Computed values

With HSE06 hybrid DFT, we obtain for a 2D sheet of ordered PbSe$_{0.5}$Te$_{0.5}$ (remark: doubtful) an ionization potential (IP) of 4.6 eV. Calculations on a 2D sheet of ordered SnS$_{0.5}$Se$_{0.5}$ (strained +1.5% along both in-plane axes) with DFT (PBEsol) yield an ionization potential (IP) of 4.5 eV.